DFT results

(10-11)-oriented Mo3N2 surface (R-3m), 9.8 Å film / HSE12s / density of states N(E) averaged over approximately E_F ± 0.2 eV: 0.445 states/eV per atom
(0001)-oriented RuRh3 surface (P63/mmc), 6.5 Å film / rev-vdW-DF2 (remark: doubtful) / density of states N(E) averaged over approximately E_F ± 0.2 eV: 1.966 states/eV per atom
(11-20)-oriented BaLaNi2As2 surface (P-3m1), 8.2 Å film / hybrid DFT (HSE06) / density of states N(E) averaged over approximately E_F ± 0.2 eV: 0.514 states/eV per atom
(110)-oriented ordered AlAs0.5Sb0.5 surface (Amm2), 7.7 Å film / N12-SX / density of states N(E) averaged over approximately E_F ± 0.2 eV: 0.078 states/eV per atom
(11-20)-oriented Ir3Pt surface (R-3m), 4.1 Å film / hybrid DFT (HSE06) / density of states N(E) averaged over approximately E_F ± 0.2 eV: 0.919 states/eV per atom
(11-20)-oriented LuPtP surface (P-6m2), 10.1 Å film / DFT (PBEsol) / density of states N(E) averaged over approximately E_F ± 0.2 eV: 0.328 states/eV per atom
FeGe2 (iron digermanide), slab cut parallel to the (100) plane, about 9 Å thick, with Sn for the outermost Ge / DFT (r2SCAN) / density of states N(E) averaged over approximately E_F ± 0.2 eV: 0.549 states/eV per atom / spin polarisation near the Fermi level: -28.00 % / largest on-site spin moment: 2.388 μ_B
Sc3RhNi2 (P4/mmm) / DFT (r2SCAN) / density of states N(E) averaged over approximately E_F ± 0.2 eV: 0.510 states/eV per atom
(10-10)-oriented Ir2B3 surface (P63/mmc), 8.0 Å film / hybrid DFT (HSE06) / density of states N(E) averaged over approximately E_F ± 0.2 eV: 0.162 states/eV per atom
MnFe2Co, slab cut parallel to the (11-20) plane, about 7 Å thick / DFT (r2SCAN) / density of states N(E) averaged over approximately E_F ± 0.2 eV: 1.002 states/eV per atom / spin polarisation near the Fermi level: -39.39 % / largest on-site spin moment: 3.666 μ_B
(100)-oriented BaZn3Ga surface (I4mm), 6.7 Å film / DFT (r2SCAN) (remark: doubtful) / density of states N(E) averaged over approximately E_F ± 0.2 eV: 0.610 states/eV per atom
KAgInCl6 (C2) / DFT (PBEsol) / density of states N(E) averaged over approximately E_F ± 0.2 eV: 0.598 states/eV per atom / G_H: 6.07 GPa / E_VRH: 16.00 GPa / Poisson's ratio (Voigt–Reuss–Hill average): 0.319 / longitudinal sound velocity v_l (polycrystalline): 2.741 km/s / transverse sound velocity v_t of the polycrystalline aggregate: 1.413 km/s
AlB2-type titanium diboride (P6/mmm) / MS0 / density of states N(E) averaged over approximately E_F ± 0.2 eV: 0.137 states/eV per atom
(10-10)-oriented BaPd2Ga surface (P63/mmc), 11.4 Å film / DFT (PBEsol) / density of states N(E) averaged over approximately E_F ± 0.2 eV: 0.665 states/eV per atom
(001)-oriented Rb2TcBr2I4 surface (C2/m), 12.6 Å film / rVV10 / density of states N(E) averaged over approximately E_F ± 0.2 eV: 1.369 states/eV per atom
LaRhGa3 (I4mm), (100) surface, 8.6 Å film / DFT (LDA) / density of states N(E) averaged over approximately E_F ± 0.2 eV: 0.616 states/eV per atom
ScPt4Al3 (R-3m), (11-20) surface, 10.7 Å film / DFT (PBEsol) / density of states N(E) averaged over approximately E_F ± 0.2 eV: 0.377 states/eV per atom
(010)-oriented Zr3C2O surface (C2/m), 14.7 Å film / HISS / density of states N(E) averaged over approximately E_F ± 0.2 eV: 0.264 states/eV per atom
(110)-oriented YPd2Sn surface (Fm-3m), 9.5 Å film / WC / density of states N(E) averaged over approximately E_F ± 0.2 eV: 0.641 states/eV per atom
(100)-oriented Nb3Ge2 surface (P4/mbm), 13.6 Å film / DFT (r2SCAN) / density of states N(E) averaged over approximately E_F ± 0.2 eV: 0.543 states/eV per atom
Mg2NbPd3 (P4/mmm), (110) surface, 6.2 Å film / DFT (PBEsol) / density of states N(E) averaged over approximately E_F ± 0.2 eV: 0.555 states/eV per atom
IrCo2Ni2Al5 (P4mm) / DFT (r2SCAN) / density of states N(E) averaged over approximately E_F ± 0.2 eV: 0.301 states/eV per atom / spin polarisation near the Fermi level: 22.75 % / largest on-site spin moment: 0.829 μ_B
GeSeTe (P3m1), freestanding sheet, 3 layers / HSE06+D3(BJ) / density of states N(E) averaged over approximately E_F ± 0.2 eV: 0.413 states/eV per atom
(110)-oriented Ti2CrRh surface (P4/mmm), 8.5 Å film / DFT (PBEsol) / density of states N(E) averaged over approximately E_F ± 0.2 eV: 1.080 states/eV per atom / spin polarisation near the Fermi level: -20.39 % / largest on-site spin moment: 1.808 μ_B